tetragonal Sc2MoGa5 (space group I4mm) by PET-OMat-S (machine-learned potential) → elastic constant C44 25.34 GPa, Poisson's ratio (Hill average) 0.355
trigonal Sc2InN3 (space group P-3m1), (0001) biaxial strain, ε = -2.4% by DFT (r2SCAN) → energy relative to the unstrained cell 21.96 meV/atom, mean in-plane stress, positive in tension -12.45 GPa